Calculated properties

## polar orthorhombic (Pca21) ZrO2 with La on 3.12% of the cation sites and Cl on 1.56% of the anion sites, stress-free, one quasi-random Zr31LaO63Cl cell, single domain, axis 1 the long one and 3 along the polarization as counted from fluorite
GGA-PBEsol results
remark: not checked against measurements
elastic constant C44: 79 GPa
elastic constant C55: 79 GPa
elastic constant C66: 111 GPa

## the gas-phase ligand exchange SiH(CH3)3 + AlH3 → SiH2(CH3)2 + AlH2(CH3)
ωB97M-V//ωB97X-D3(BJ) results
Eckart tunnelling correction κ for the highest-energy TS at 100 °C: 1.1
Eckart tunnelling correction κ for the highest-energy TS at 200 °C: 1
Eckart tunnelling correction κ for the highest-energy TS at 300 °C: 1
Eckart tunnelling correction κ for the highest-energy TS at 400 °C: 1